- MnV3Cr3Ru intermetallic (Pmmm): OFR2 (remark: doubtful: the cell and its end members may not have kept one structure) enthalpy of mixing ΔH_mix from the Pmmm end members V4Cr3Ru and Mn4Cr3Ru -15.80 meV/atom
- TaMoCN (P-3m1), B_{C}, 1/8 substitution: DFT (PBEsol) electronic density of states near the Fermi level (within about 0.4 eV) 0.302 states/eV per atom
- Li3H3N2 (Pm), v_{N}^{0} (4-fold site), 32-atom simulation cell: TASK total spin moment per cell 1 μ_B, maximum local spin moment 0.076 μ_B
- Y2CuGa intermetallic (P4/mmm), Sn_{Ga}, 1/8 substitution: DFT (PBEsol) electronic density of states near the Fermi level (within about 0.4 eV) 0.708 states/eV per atom
- rubidium indium iodide (RbIn4I5) (I4/m), (100)-oriented surface, t_film = 10.9 Å: hybrid DFT (HSE06) electron affinity 2.45 eV
- Nb4InC2P (P-6m2), As substituting for P, 1 in 4: DFT (r2SCAN) electronic density of states near the Fermi level (within about 0.4 eV) 0.397 states/eV per atom
- NbWS4 (R3m), neutral Nb-on-W antisite (site 1 of 2), 36-atom cell, from the pure elements: SevenNet-0 (machine-learned potential) (remark: doubtful: it includes the strain energy of another functional's geometry) defect formation enthalpy ΔHf -0.46 eV
- BaZnGa intermetallic (Pnma): hybrid DFT (HSE06) calculated E_gap 0.00 eV
- tetragonal AgInS2, Pd_{In}, 1/10 substitution: hybrid DFT (HSE06) calculated largest energy gap near the Fermi level 0.790 eV, calculated HOMO-LUMO gap 0.000 eV; vs observed: undoped AgInS2 (chalcopyrite, I-42d): band gap 1.9 eV (direct, at unspecified low temperature, electroreflectance)
- La6In2CO (Fm-3m): DFT (r2SCAN) electronic density of states near the Fermi level (within about 0.4 eV) 0.511 states/eV per atom
- WMoSn (I4/mmm): hybrid DFT (HSE06) calculated E_gap 0.00 eV
- Nb2VMo intermetallic (F-43m), Mo_{Nb}^{0} (next to 4 Mo and 4 Nb), supercell size: 32 atoms, reference: pure elements: hybrid DFT (HSE06) (remark: doubtful: it includes the strain energy of another functional's geometry) defect formation enthalpy ΔHf -0.28 eV